Simulation summary

TiNbN [P4/nmm]
functional: SevenNet-l3i5 (machine-learned potential)
highest zone-centre vibration of the computed cell: 663.0 cm⁻¹

Ca$_2$VO$_3$ [Immm], +0.8% strain applied along the [010] axis
functional: PBEsol
highest zone-centre vibration of the computed cell: 490.9 cm⁻¹
largest spin moment on one atom: 2.106 μB
energy relative to the unstrained cell: 0.637 meV/atom
uniaxial stress, positive in tension: 2.117 GPa

CsBrF$_2$ [C2/m]
functional: r2SCAN
highest zone-centre vibration of the computed cell: 452.9 cm⁻¹

Fe9SnSi2 [Immm]
functional: r2SCAN
remark: doubtful
highest zone-centre vibration of the computed cell: 322.1 cm⁻¹

ordered Mg$_{0.6}$Zn$_{0.2}$Cd$_{0.2}$ [Cm]
functional: PET-MAD-S 1.6 (machine-learned potential)
highest zone-centre vibration of the computed cell: 295.8 cm⁻¹

ordered Sc$_{0.25}$Al$_{0.75}$N [Amm2]
functional: PBEsol
highest zone-centre vibration of the computed cell: 793.0 cm⁻¹

AgAu2In [P4/mmm]
functional: SevenNet-0 (machine-learned potential)
highest zone-centre vibration of the computed cell: 127.3 cm⁻¹

ordered Rb$_{0.5}$Na$_{0.5}$AgSeTe$_2$ [C2]
functional: PBEsol
highest zone-centre vibration of the computed cell: 169.1 cm⁻¹

VRhIn [P4/nmm]
functional: PET-MAD-S 1.6 (machine-learned potential)
highest zone-centre vibration of the computed cell: 322.6 cm⁻¹

Sn$_2$TeSe$_6$ [P$\bar{3}$1m]
functional: LDA
highest zone-centre vibration of the computed cell: 239.4 cm⁻¹

Rb3Cr3SeS5 [Cm]
functional: HSE06
highest zone-centre vibration of the computed cell: 338.4 cm⁻¹
largest spin moment on one atom: 3.067 μB
energy of mixing from RbCrSe2 and RbCrS2 in the R3m structure: 3.601 meV/atom

TeCl [C2/m]
functional: HSE06+D3(BJ)
highest zone-centre vibration of the computed cell: 325.5 cm⁻¹